DFT results

GGA-PBE run on Sb2Se2Te, 2D sheet (remark: doubtful) finished: ionization energy = 5.01 eV
HSE06+D3(BJ) run on AgP2BiSe6, sheet (remark: doubtful) finished: ionization energy = 6.37 eV